Relaxed structures from a DFT study of Ga on Si's site next to interstitial Li in SiO2 (P3221)

They can include metastable forms and reference structures, such as a clean host or a free molecule. Learned potentials proposed many of the starting structures, and made any amorphous part.

A periodic cell (GaLiO96Si47, charge +1, net moment 1 μB), relaxed in HSE06:
145
Lattice="-12.4556 4.3147 0 -2.4911 -12.9442 0 7.4733 4.3147 10.9336" pbc="T T T"
Si -3.743 -6.453 -0.001
Si -13.655 -6.391 0.008
Li -2.399 -4.215 0.05
Si -6.166 -2.045 0.021
O -4.751 -10.427 0.672
O -12.246 -6.101 0.73
O -7.257 -6.132 0.706
O -2.313 -6.073 0.697
O -9.747 -1.834 0.733
O -4.76 -1.748 0.748
O -7.206 2.547 0.722
O -11.955 2.748 0.759
O -2.265 -11.196 1.116
O -4.796 -6.871 1.121
O -9.749 -6.829 1.098
O -12.272 -2.496 1.07
O -7.241 -2.502 1.126
O -9.657 1.725 1.1
O -4.729 1.816 1.141
O -2.328 -2.626 1.15
Si -3.697 -10.906 1.795
Si -11.155 -6.555 1.825
Si -6.221 -6.601 1.844
Si -1.214 -6.572 1.813
Si -8.661 -2.265 1.841
Si -6.152 2.059 1.849
Si -3.721 -2.252 1.876
Si -10.974 2.019 1.937
O -11.621 -7.928 2.538
O -1.719 -7.922 2.507
O -4.241 -3.631 2.525
O 0.787 -3.619 2.469
O -6.654 0.682 2.514
O -1.686 0.663 2.494
O -6.696 -7.959 2.556
O -9.115 -3.633 2.554
O -3.55 -9.753 2.92
O -11.016 -5.404 2.943
O -1.105 -5.37 2.881
O -8.545 -1.089 2.94
O -6.068 -5.449 2.958
O -3.545 -1.119 3.001
O 1.541 -1.148 3.036
O -6.058 3.192 2.992
Si -2.622 -8.651 3.64
Si -0.161 -4.291 3.615
Si -7.584 -0.003 3.641
Si -7.621 -8.637 3.692
Si -10.074 -4.309 3.658
Si -5.137 -4.342 3.663
Si -2.603 0.012 3.656
Si -9.998 4.346 3.708
O -11.016 -3.19 4.336
O -1.049 -3.149 4.305
O -8.518 1.118 4.335
O -3.534 1.135 4.326
O -3.549 -7.557 4.368
O -8.555 -7.528 4.394
O -6.065 -3.243 4.38
O 1.481 1.093 4.399
O -1.651 -9.336 4.73
O -4.159 -5.029 4.745
O 0.776 -4.989 4.707
O -9.161 -5.002 4.787
O -6.648 -0.701 4.751
O -1.65 -0.648 4.78
O -9.057 3.646 4.803
O -4.194 3.628 4.815
Si 1.309 -6.327 5.429
Si -8.665 -6.356 5.5
Si -3.666 -6.381 5.469
Si -6.182 -2.065 5.474
Si -1.183 -2.029 5.467
Si -8.624 2.248 5.484
Si -3.674 2.256 5.476
Si 1.322 2.274 5.492
O -9.712 -1.655 6.069
O -7.227 -6.087 6.177
O -2.235 -6.108 6.16
O -4.761 -1.812 6.186
O 0.238 -1.79 6.188
O -7.204 2.474 6.197
O -2.248 2.529 6.168
O 2.732 2.55 6.221
O -4.73 -6.819 6.598
O 0.27 -6.783 6.573
O -7.267 -2.504 6.581
O -2.261 -2.527 6.553
O 2.733 -2.516 6.576
O -4.716 1.731 6.593
O 0.243 1.808 6.592
O -7.226 6.15 6.643
Si -8.715 -2.206 7.212
Si -6.159 -6.562 7.286
Si -1.161 -6.559 7.28
Si -3.674 -2.273 7.283
Si 1.313 -2.266 7.293
Si -6.134 1.994 7.302
Si -1.186 2.068 7.288
Si 3.802 2.094 7.34
O 3.113 -7.873 7.804
O -1.631 -7.943 7.961
O -4.145 -3.645 7.991
O 0.826 -3.625 7.999
O -6.652 0.643 8.007
O -1.671 0.706 7.996
O 3.331 0.71 8.035
O -4.165 5.012 7.971
O -6.031 -5.435 8.439
O -1.046 -5.418 8.417
O 3.886 -5.433 8.396
O -3.523 -1.122 8.401
O 1.476 -1.125 8.432
O -5.983 3.141 8.428
O -1.049 3.232 8.395
O 3.922 3.209 8.5
Si 2.3 -8.485 9.055
Si -5.081 -4.319 9.114
Si -0.132 -4.291 9.117
Si -7.607 -0.047 9.104
Si -2.603 -0.004 9.104
Si 2.386 -0.001 9.123
Si -5.048 4.277 9.089
Si -0.077 4.316 9.079
O 1.315 -7.389 9.718
O 3.901 -3.254 9.809
O -6.013 -3.214 9.815
O -1.092 -3.174 9.771
O -3.565 1.077 9.812
O -0.993 5.439 9.789
O 1.469 1.073 9.879
O -6.047 5.277 9.865
O -6.697 -0.719 10.247
O -1.665 -0.666 10.235
O 3.377 -0.7 10.239
O -4.079 3.617 10.197
O 0.84 3.609 10.199
O 5.84 4.012 10.178
O -4.162 -5.011 10.252
O 0.777 -4.916 10.296
Si 1.273 -6.317 10.924
Si -1.206 -2.048 10.919
Si -3.672 2.238 10.92
Ga 6.245 2.461 10.869
Si -1.118 6.579 10.908

A periodic cell (GaLiO96Si47), relaxed in HSE06:
145
Lattice="-12.4556 4.3147 0 -2.4911 -12.9442 0 7.4733 4.3147 10.9336" pbc="T T T"
Si -6.225 -10.565 0.033
Si -3.692 -6.382 0.011
Si -11.16 -2.065 0.01
Si -1.178 -2.086 0.024
Si -8.606 2.235 0.008
O -4.736 -10.381 0.65
O -12.217 -6.145 0.68
O -7.256 -6.115 0.705
O -2.274 -6.102 0.722
O -9.736 -1.829 0.721
O -4.744 -1.827 0.703
O -12.165 2.411 0.679
O -7.194 2.547 0.704
O -2.274 -11.142 1.097
O -9.738 -6.861 1.096
O -4.765 -6.84 1.126
O -7.236 -2.562 1.093
O -12.24 -2.532 1.114
O -9.668 1.761 1.12
O -2.242 -2.51 1.156
O -4.694 1.958 1.271
Si -3.711 -10.864 1.791
Si -11.15 -6.587 1.817
Si -6.191 -6.574 1.826
Si -1.201 -6.571 1.829
Si -8.644 -2.276 1.823
Si -3.68 -2.261 1.832
Si -11.106 1.987 1.811
Si -6.166 2.125 1.878
O -11.654 -7.938 2.532
O -6.69 -7.923 2.55
O -1.696 -7.93 2.535
O -4.152 -3.628 2.539
O -11.58 0.628 2.528
O -6.653 0.741 2.535
O -1.706 0.711 2.487
O -9.127 -3.618 2.572
O -3.571 -9.719 2.921
O -11.012 -5.413 2.909
O -6.042 -5.413 2.939
O -1.055 -5.419 2.946
O 1.453 -1.155 2.906
O -8.488 -1.097 2.913
O -3.566 -1.095 2.941
O -6.13 3.273 3.011
Si -2.618 -8.644 3.649
Si -5.09 -4.324 3.647
Si -0.101 -4.326 3.642
Si -7.573 0.012 3.637
Si -2.613 0.011 3.622
Si -10.104 4.282 3.627
Si -7.619 -8.602 3.681
Si -10.098 -4.314 3.656
O -11.065 -3.217 4.335
O -1.027 -3.192 4.312
O 1.341 1.03 4.291
O -3.539 1.111 4.343
O -3.534 -7.558 4.411
O -8.527 -7.491 4.403
O -6.017 -3.22 4.365
O -8.53 1.079 4.373
O -1.669 -9.373 4.724
O -6.605 -0.679 4.726
O -1.658 -0.681 4.726
O -9.201 -5.001 4.808
O -4.151 -5.027 4.757
O 0.804 -5.011 4.783
O -9.171 3.603 4.752
O -4.174 3.63 4.771
Si -1.162 -2.04 5.433
Si 1.282 2.189 5.414
Si -8.7 -6.352 5.525
Si -3.661 -6.37 5.494
Si 1.293 -6.383 5.465
Si -6.133 -2.033 5.451
Si -8.671 2.252 5.475
Si -3.681 2.261 5.461
O 2.746 2.368 6.04
O -9.717 -1.826 6.127
O -7.267 -6.07 6.225
O -2.249 -6.095 6.215
O -4.705 -1.784 6.156
O 0.256 -1.789 6.15
O -7.244 2.531 6.168
O -2.264 2.525 6.177
O -4.748 -6.784 6.622
O 0.247 -6.828 6.607
O -7.193 -2.451 6.585
O -2.225 -2.508 6.557
O 2.727 -2.524 6.603
O -4.753 1.781 6.565
O 0.227 1.777 6.563
O -7.245 6.104 6.653
Si -1.17 -6.569 7.327
Si -6.179 -6.549 7.305
Si 1.288 -2.288 7.289
Si -8.65 -2.246 7.258
Si -3.636 -2.232 7.271
Si 3.718 1.951 7.269
Si -6.169 2.065 7.275
Si -1.184 2.058 7.282
O 3.248 0.523 7.878
O -1.654 -7.952 7.988
O 0.788 -3.667 7.954
O -8.998 -3.625 7.988
O -4.12 -3.596 8
O -6.657 0.712 7.993
O -1.666 0.702 8.004
O -4.154 5.062 8.06
O 3.901 -5.375 8.356
O -6.064 -5.341 8.415
O -3.521 -1.096 8.404
O 3.641 3.033 8.42
O -6.005 3.22 8.384
O -1.043 3.217 8.393
O -1.056 -5.431 8.465
O 1.375 -1.182 8.459
Ga 2.16 -8.632 9.117
Li -7.643 -4.313 9.12
Si -5.012 -4.308 9.117
Si -0.14 -4.279 9.128
Si 2.353 -0.061 9.084
Si -7.599 0.002 9.088
Si -2.606 0.021 9.121
Si -5.102 4.313 9.137
Si -0.085 4.296 9.107
O -1.1 -3.132 9.739
O 1.173 -7.341 9.823
O -6.062 -3.278 9.828
O 3.938 -3.237 9.848
O -3.569 1.114 9.804
O 1.45 1.074 9.788
O -1.012 5.412 9.813
O -6.081 5.364 9.852
O -4.122 -5.029 10.226
O -6.642 -0.738 10.164
O 3.302 -0.718 10.214
O -4.156 3.623 10.246
O 0.82 3.589 10.231
O 5.951 3.616 10.243
O 0.762 -4.833 10.344
O -1.698 -0.648 10.273
Si -6.176 -2.062 10.932
Si -1.203 -2.038 10.922
Si 1.314 2.219 10.914

A periodic cell (GaLiO96Si47, charge +1, net moment 1 μB), relaxed in DD-r2SCAN (41.7% exact exchange):
145
Lattice="-12.2604 4.2471 0 -2.4521 -12.7414 0 7.3562 4.2471 10.7833" pbc="T T T"
Si -13.432 -6.281 0.003
Li -2.355 -4.143 0.047
Si -6.056 -1.994 0.021
O -4.64 -10.255 0.626
O -12.011 -6.02 0.68
O -7.098 -6.032 0.65
O -2.238 -5.993 0.651
O -9.545 -1.8 0.669
O -4.635 -1.727 0.7
O -7.041 2.505 0.668
O -11.738 2.705 0.721
O -2.193 -11.034 1.126
O -4.682 -6.784 1.135
O -9.547 -6.727 1.122
O -12.031 -2.464 1.09
O -9.455 1.691 1.125
O -2.241 -2.585 1.172
O -7.08 -2.465 1.152
O -4.61 1.778 1.16
Si -3.635 -10.762 1.764
Si -10.969 -6.485 1.8
Si -6.118 -6.526 1.811
Si -1.184 -6.501 1.785
Si -8.518 -2.253 1.808
Si -6.045 1.999 1.82
Si -3.649 -2.242 1.854
Si -10.779 1.959 1.927
O -1.707 -7.848 2.438
O -4.191 -3.623 2.448
O 0.753 -3.6 2.401
O -6.577 0.626 2.438
O -1.689 0.606 2.416
O -11.455 -7.857 2.47
O -6.626 -7.878 2.478
O -9.009 -3.618 2.47
O -3.519 -9.648 2.914
O -10.876 -5.367 2.939
O -6 -5.407 2.945
O -1.113 -5.329 2.873
O -8.446 -1.113 2.931
O 1.49 -1.164 3.029
O -3.52 -1.144 3.002
O -5.992 3.095 2.986
Si -7.534 -8.507 3.639
Si -2.61 -8.521 3.588
Si -5.086 -4.276 3.604
Si -9.949 -4.246 3.601
Si -0.187 -4.226 3.563
Si -7.5 -0.005 3.586
Si -2.59 0.008 3.603
Si -9.868 4.271 3.66
O -10.875 -3.106 4.235
O -1.063 -3.067 4.21
O -8.42 1.141 4.229
O -3.504 1.152 4.229
O -8.45 -7.378 4.3
O -3.525 -7.398 4.259
O -6 -3.148 4.263
O 1.436 1.117 4.298
O -1.658 -9.149 4.71
O -9.037 -4.884 4.747
O -4.127 -4.909 4.717
O 0.741 -4.871 4.677
O -6.578 -0.649 4.723
O -1.644 -0.601 4.743
O -8.939 3.63 4.783
O -4.149 3.607 4.778
Si -3.603 -6.261 5.387
Si -8.519 -6.233 5.42
Si 1.294 -6.21 5.351
Si -6.08 -2.015 5.389
Si -1.154 -1.978 5.389
Si -8.478 2.23 5.406
Si -3.601 2.241 5.397
Si 1.313 2.259 5.418
O -2.162 -6.014 6.032
O -9.522 -1.64 5.954
O -2.162 2.49 6.041
O -7.069 -5.988 6.052
O -4.648 -1.79 6.058
O 0.281 -1.767 6.062
O -7.042 2.421 6.067
O 2.735 2.516 6.102
O -4.613 -6.723 6.539
O 0.302 -6.682 6.514
O -7.115 -2.484 6.514
O -2.183 -2.489 6.498
O 2.738 -2.491 6.522
O -4.59 1.7 6.536
O 0.288 1.77 6.542
O -7.067 6.058 6.588
Si -8.568 -2.207 7.108
Si -6.054 -6.49 7.18
Si -1.138 -6.48 7.176
Si -3.611 -2.266 7.18
Si 1.305 -2.259 7.19
Si -6.024 1.928 7.196
Si -1.155 2.006 7.186
Si 3.756 2.041 7.241
O 3.044 -7.798 7.663
O -1.635 -7.861 7.815
O -4.106 -3.638 7.841
O -1.672 0.644 7.84
O -4.127 4.88 7.808
O 0.788 -3.613 7.853
O -6.565 0.577 7.853
O 3.261 0.66 7.89
O -1.065 -5.371 8.33
O 3.804 -5.402 8.31
O -3.505 -1.148 8.32
O 1.428 -1.147 8.344
O -5.919 3.041 8.345
O -1.059 3.133 8.318
O -5.963 -5.406 8.363
O 3.835 3.126 8.42
Si 2.233 -8.35 8.928
Si -5.028 -4.263 8.986
Si -0.163 -4.227 8.989
Si -7.512 -0.059 8.972
Si -2.597 -0.008 8.972
Si 2.324 -0.007 8.995
Si -5.005 4.205 8.951
Si -0.106 4.243 8.955
O 1.266 -7.235 9.55
O 3.813 -3.179 9.627
O -5.949 -3.138 9.638
O -1.104 -3.088 9.598
O -3.538 1.105 9.627
O -1.009 5.384 9.619
O 1.421 1.089 9.707
O -5.992 5.234 9.672
O -4.122 -4.901 10.147
O -6.613 -0.676 10.139
O 3.301 -0.665 10.127
O -1.673 -0.619 10.127
O -4.053 3.606 10.093
O 0.805 3.592 10.096
O 5.717 3.988 10.068
O 0.733 -4.806 10.186
Ga 6.141 2.44 10.707
Si 1.26 -6.197 10.773
Si 3.678 -2.102 10.777
Si -1.179 -1.995 10.765
Si -3.605 2.227 10.762
Si -1.09 6.49 10.76

A periodic cell (GaLiO96Si47), relaxed in DD-r2SCAN (41.7% exact exchange):
145
Lattice="-12.2604 4.2471 0 -2.4521 -12.7414 0 7.3562 4.2471 10.7833" pbc="T T T"
Si -6.112 -10.375 0.029
Si -3.617 -6.257 0.009
Si -10.965 -2.006 0.013
Si -1.147 -2.026 0.031
Si -8.455 2.22 0.012
O -4.618 -10.212 0.605
O -11.98 -6.047 0.634
O -11.928 2.388 0.631
O -7.092 -6.008 0.662
O -2.183 -6.008 0.669
O -9.528 -1.791 0.672
O -4.612 -1.798 0.654
O -7.031 2.502 0.665
O -2.195 -10.971 1.115
O -9.535 -6.751 1.118
O -4.639 -6.729 1.147
O -11.992 -2.491 1.142
O -7.067 -2.522 1.117
O -9.472 1.732 1.144
O -2.153 -2.473 1.188
O -4.571 1.922 1.278
Si -3.641 -10.715 1.764
Si -10.962 -6.507 1.79
Si -6.077 -6.489 1.802
Si -1.165 -6.491 1.804
Si -8.489 -2.26 1.798
Si -3.605 -2.248 1.812
Si -10.921 1.937 1.785
Si -6.046 2.064 1.851
O -1.705 0.663 2.416
O -11.489 -7.859 2.454
O -1.685 -7.851 2.458
O -6.603 -7.837 2.479
O -9.006 -3.602 2.495
O -4.106 -3.613 2.471
O -11.43 0.579 2.451
O -6.553 0.681 2.465
O -3.538 -9.605 2.915
O -10.867 -5.367 2.906
O -5.969 -5.366 2.941
O -1.068 -5.374 2.944
O 1.405 -1.177 2.909
O -8.373 -1.118 2.914
O -3.535 -1.115 2.941
O -6.044 3.177 3.003
Si -7.521 -8.466 3.63
Si -2.6 -8.506 3.596
Si -5.036 -4.253 3.602
Si -0.128 -4.256 3.591
Si -9.965 -4.246 3.603
Si -7.472 0.014 3.589
Si -2.598 0.015 3.574
Si -9.969 4.216 3.576
O -10.914 -3.127 4.239
O -1.035 -3.102 4.219
O 1.304 1.06 4.194
O -3.5 -7.39 4.303
O -8.422 -7.336 4.301
O -5.948 -3.122 4.267
O -8.414 1.112 4.268
O -3.51 1.135 4.253
O -1.664 -9.181 4.702
O -4.109 -4.899 4.739
O 0.773 -4.888 4.748
O -6.525 -0.621 4.712
O -1.647 -0.625 4.697
O -9.046 3.593 4.725
O -4.125 3.62 4.747
O -9.076 -4.88 4.774
Si 1.279 2.181 5.34
Si 1.288 -6.257 5.387
Si -8.551 -6.229 5.446
Si -3.588 -6.246 5.418
Si -6.023 -1.977 5.382
Si -1.125 -1.982 5.358
Si -8.517 2.244 5.398
Si -3.606 2.253 5.39
O 2.749 2.338 5.925
O -9.515 -1.789 5.998
O -4.583 -1.755 6.038
O 0.307 -1.757 6.028
O -7.079 2.5 6.047
O -7.106 -5.974 6.1
O -2.164 -5.998 6.092
O -2.173 2.491 6.053
O -2.136 -2.46 6.507
O 2.737 -2.49 6.545
O -7.033 -2.418 6.537
O 0.277 1.742 6.51
O -4.625 1.762 6.522
O -4.626 -6.687 6.564
O 0.295 -6.717 6.553
O -7.088 6.007 6.592
Si -6.066 -6.47 7.202
Si -1.133 -6.481 7.228
Si 1.289 -2.271 7.186
Si -8.504 -2.234 7.153
Si -3.561 -2.217 7.174
Si 3.675 1.901 7.166
Si -6.058 2.013 7.179
Si -1.146 2.003 7.181
O 3.184 0.481 7.739
O -1.643 -7.859 7.848
O -8.885 -3.614 7.835
O 0.762 -3.642 7.814
O -6.576 0.657 7.838
O -4.063 -3.583 7.854
O -1.663 0.65 7.854
O -4.114 4.939 7.909
O -5.981 -5.296 8.331
O 3.815 -5.337 8.279
O -3.493 -1.116 8.33
O 3.566 2.949 8.331
O -5.942 3.127 8.319
O -1.042 3.126 8.315
O -1.063 -5.369 8.378
O 1.342 -1.196 8.37
Ga 2.098 -8.495 8.991
Li -7.541 -4.246 8.992
Si -4.946 -4.243 8.991
Si -0.157 -4.206 9.001
Si 2.297 -0.056 8.959
Si -7.507 0.001 8.96
Si -2.589 0.022 8.996
Si -5.049 4.247 9.016
Si -0.103 4.231 8.985
O -1.099 -3.044 9.577
O -3.531 1.139 9.638
O 1.402 1.092 9.617
O -1.019 5.364 9.647
O 1.138 -7.182 9.654
O -5.983 -3.191 9.657
O 3.849 -3.144 9.669
O -6.006 5.329 9.684
O -4.069 -4.909 10.127
O -6.559 -0.684 10.061
O 3.235 -0.66 10.109
O -4.112 3.61 10.146
O 0.796 3.575 10.128
O 5.829 3.606 10.143
O 0.735 -4.716 10.229
O -1.687 -0.597 10.164
Si -6.065 -2.01 10.78
Si -1.166 -1.981 10.773
Si 1.315 2.206 10.763

A periodic cell (GaLiO96Si47), relaxed in r2SCAN:
145
Lattice="-12.2978 4.2601 0 -2.4596 -12.7802 0 7.3787 4.2601 10.8319" pbc="T T T"
Si -6.126 -10.402 0.025
Si -3.622 -6.264 0.008
Si -10.991 -2 0.013
Si -1.149 -2.02 0.034
Si -8.473 2.234 0.017
O -4.606 -10.241 0.577
O -11.989 -6.05 0.616
O -7.086 -6.01 0.646
O -2.161 -6.018 0.646
O -4.598 -1.792 0.634
O -11.94 2.406 0.612
O -7.022 2.511 0.648
O -9.528 -1.78 0.652
O -2.175 -11.018 1.14
O -9.537 -6.78 1.148
O -7.06 -2.538 1.147
O -4.627 -6.756 1.177
O -11.999 -2.509 1.17
O -2.134 -2.497 1.219
O -9.476 1.731 1.176
O -4.554 1.914 1.305
Si -3.648 -10.76 1.767
Si -10.989 -6.536 1.799
Si -6.09 -6.516 1.813
Si -1.161 -6.522 1.809
Si -8.509 -2.276 1.806
Si -3.611 -2.266 1.821
Si -10.951 1.935 1.795
Si -6.053 2.053 1.861
O -11.53 -7.913 2.439
O -1.692 -7.906 2.441
O -11.472 0.554 2.441
O -1.715 0.637 2.405
O -6.629 -7.887 2.47
O -4.127 -3.652 2.461
O -9.041 -3.642 2.479
O -6.569 0.648 2.456
O -3.574 -9.651 2.944
O -10.925 -5.403 2.946
O 1.382 -1.197 2.947
O -6.012 -5.4 2.982
O -1.096 -5.409 2.978
O -8.42 -1.141 2.955
O -3.566 -1.137 2.978
O -6.08 3.163 3.036
Si -7.556 -8.493 3.647
Si -2.621 -8.532 3.607
Si -10.006 -4.259 3.619
Si -5.066 -4.263 3.622
Si -0.143 -4.269 3.606
Si -7.505 0.012 3.608
Si -2.617 0.015 3.592
Si -10.012 4.23 3.592
O -10.967 -3.118 4.237
O -1.064 -3.095 4.217
O 1.29 1.086 4.193
O -3.536 -7.389 4.289
O -8.475 -7.344 4.3
O -5.993 -3.111 4.265
O -8.46 1.136 4.261
O -3.546 1.154 4.253
O -1.678 -9.179 4.745
O -1.653 -0.597 4.74
O -9.103 -4.866 4.814
O -4.128 -4.881 4.787
O 0.767 -4.875 4.792
O -6.552 -0.592 4.764
O -9.078 3.633 4.767
O -4.142 3.66 4.793
Si -3.593 -6.255 5.437
Si 1.298 -6.264 5.411
Si -6.038 -1.973 5.411
Si -1.12 -1.976 5.382
Si 1.29 2.202 5.365
Si -8.536 2.262 5.42
Si -3.612 2.27 5.417
Si -8.571 -6.238 5.471
O 2.785 2.363 5.93
O -9.518 -1.777 6.001
O -4.57 -1.753 6.044
O 0.338 -1.753 6.031
O -7.1 -5.985 6.104
O -2.142 -6.01 6.091
O -7.073 2.52 6.052
O -2.151 2.508 6.057
O -4.612 -6.727 6.611
O 0.324 -6.75 6.605
O -2.112 -2.473 6.561
O 2.774 -2.511 6.594
O -7.03 -2.436 6.595
O 0.308 1.739 6.563
O -4.612 1.76 6.579
O -7.085 6.025 6.648
Si -6.075 -6.505 7.231
Si -8.529 -2.252 7.184
Si 1.303 -2.288 7.218
Si -3.563 -2.233 7.207
Si 3.69 1.904 7.2
Si -6.072 2.009 7.212
Si -1.143 1.998 7.214
Si -1.131 -6.51 7.258
O -8.923 -3.657 7.842
O 0.763 -3.678 7.831
O 3.19 0.462 7.755
O -6.605 0.629 7.848
O -1.655 -7.907 7.863
O -4.068 -3.626 7.865
O -1.672 0.621 7.865
O -4.131 4.921 7.919
O 3.801 -5.376 8.343
O -1.092 -5.396 8.43
O -6.007 -5.335 8.388
O 1.329 -1.214 8.426
O -3.529 -1.137 8.39
O 3.543 2.943 8.392
O -5.989 3.118 8.383
O -1.068 3.116 8.377
Ga 2.085 -8.521 9.032
Li -7.57 -4.26 9.03
Si -4.96 -4.258 9.032
Si -0.168 -4.219 9.042
Si 2.294 -0.052 8.998
Si -7.545 0.001 9
Si -2.608 0.022 9.036
Si -0.117 4.244 9.026
Si -5.079 4.26 9.057
O -1.121 -3.038 9.604
O 1.379 1.111 9.641
O 1.106 -7.189 9.673
O -6.01 -3.183 9.679
O 3.833 -3.135 9.689
O -3.561 1.163 9.658
O -6.047 5.369 9.703
O -1.049 5.397 9.67
O -6.583 -0.655 10.129
O -4.076 -4.895 10.2
O -1.697 -0.573 10.231
O 3.243 -0.63 10.176
O 0.794 3.615 10.197
O 5.837 3.65 10.217
O -4.132 3.65 10.215
O 0.733 -4.709 10.292
Si -6.075 -2.004 10.829
Si -1.162 -1.976 10.823
Si 1.325 2.223 10.811

A periodic cell (GaLiO96Si47, charge +1, net moment 1 μB), relaxed in HSEsol:
145
Lattice="-12.3311 4.2716 0 -2.4662 -12.8149 0 7.3987 4.2716 10.8366" pbc="T T T"
Si -13.514 -6.317 0.002
Li -2.369 -4.161 0.043
Si -6.093 -2.009 0.021
O -4.675 -10.314 0.634
O -7.146 -6.065 0.658
O -12.088 -6.044 0.685
O -2.256 -6.019 0.658
O -9.605 -1.813 0.678
O -4.668 -1.731 0.706
O -7.099 2.521 0.682
O -11.81 2.724 0.737
O -2.212 -11.097 1.129
O -9.611 -6.771 1.121
O -4.714 -6.822 1.139
O -12.108 -2.48 1.092
O -9.527 1.697 1.116
O -2.258 -2.606 1.174
O -7.126 -2.486 1.153
O -4.648 1.783 1.159
Si -3.658 -10.819 1.774
Si -6.155 -6.559 1.821
Si -11.037 -6.516 1.805
Si -1.193 -6.531 1.795
Si -8.567 -2.266 1.818
Si -6.085 2.013 1.83
Si -3.671 -2.25 1.86
Si -10.866 1.974 1.915
O 0.766 -3.625 2.419
O -1.693 0.615 2.437
O -11.524 -7.897 2.477
O -6.658 -7.921 2.492
O -1.714 -7.888 2.45
O -9.052 -3.641 2.486
O -4.212 -3.638 2.461
O -6.61 0.63 2.456
O -3.539 -9.695 2.924
O -1.119 -5.354 2.887
O -8.493 -1.117 2.943
O -10.938 -5.393 2.95
O -6.033 -5.433 2.958
O 1.488 -1.166 3.031
O -3.54 -1.144 3.011
O -6.026 3.118 2.997
Si -2.62 -8.569 3.605
Si -10.001 -4.272 3.619
Si -5.108 -4.301 3.622
Si -0.181 -4.253 3.583
Si -7.537 -0.01 3.605
Si -2.602 0.008 3.622
Si -7.572 -8.557 3.656
Si -9.927 4.299 3.668
O -1.065 -3.092 4.234
O -8.499 -7.428 4.322
O -3.543 -7.449 4.286
O -6.033 -3.178 4.292
O -10.936 -3.133 4.258
O -8.466 1.134 4.258
O -3.527 1.15 4.257
O 1.44 1.116 4.32
O -1.658 -9.205 4.726
O -4.138 -4.941 4.733
O 0.751 -4.906 4.701
O -6.607 -0.66 4.743
O -9.085 -4.918 4.768
O -1.65 -0.609 4.765
O -8.997 3.636 4.788
O -4.166 3.625 4.797
Si -8.57 -6.276 5.446
Si -3.623 -6.301 5.414
Si 1.302 -6.255 5.379
Si -6.115 -2.033 5.418
Si -1.163 -1.995 5.416
Si -8.532 2.235 5.431
Si -3.628 2.251 5.425
Si 1.317 2.268 5.443
O -9.579 -1.652 5.986
O -7.116 -6.021 6.084
O -2.176 -6.048 6.066
O -4.678 -1.797 6.09
O 0.276 -1.772 6.097
O -7.094 2.45 6.101
O -2.183 2.507 6.075
O 2.744 2.529 6.134
O 0.301 -6.729 6.545
O -7.157 -2.501 6.548
O -2.2 -2.511 6.527
O -4.644 -6.76 6.568
O 2.746 -2.507 6.551
O -4.629 1.715 6.567
O 0.281 1.778 6.568
O -7.114 6.085 6.615
Si -8.617 -2.218 7.147
Si -6.09 -6.52 7.215
Si -1.144 -6.517 7.212
Si -3.633 -2.275 7.214
Si 1.309 -2.267 7.227
Si -6.067 1.956 7.234
Si -1.166 2.022 7.221
Si 3.775 2.056 7.276
O 3.072 -7.842 7.71
O -1.636 -7.905 7.856
O -4.125 -3.654 7.882
O 0.798 -3.631 7.895
O -6.602 0.597 7.898
O -1.676 0.653 7.883
O 3.285 0.665 7.93
O -4.141 4.916 7.854
O 3.826 -5.422 8.346
O -5.998 -5.425 8.398
O -1.068 -5.398 8.368
O -3.522 -1.148 8.356
O 1.436 -1.147 8.385
O -5.957 3.079 8.384
O -1.065 3.158 8.355
O 3.861 3.147 8.458
Si 2.257 -8.405 8.979
Si -5.055 -4.284 9.029
Si -0.158 -4.254 9.033
Si -7.553 -0.054 9.016
Si -2.606 -0.009 9.016
Si 2.342 -0.005 9.039
Si -5.024 4.236 9.001
Si -0.102 4.267 8.998
O 1.276 -7.288 9.6
O -1.109 -3.115 9.649
O -5.984 -3.158 9.688
O 3.832 -3.2 9.681
O -3.559 1.1 9.681
O -6.015 5.266 9.737
O -1.014 5.412 9.665
O 1.429 1.091 9.757
O -4.064 3.62 10.137
O 0.813 3.609 10.144
O 5.759 4.005 10.125
O -4.139 -4.928 10.191
O 0.744 -4.84 10.232
O -6.647 -0.679 10.184
O 3.326 -0.668 10.174
O -1.674 -0.627 10.173
Si 1.264 -6.241 10.825
Si 3.698 -2.113 10.831
Si -1.188 -2.012 10.818
Si -3.627 2.233 10.815
Ga 6.199 2.458 10.783
Si -1.103 6.526 10.807
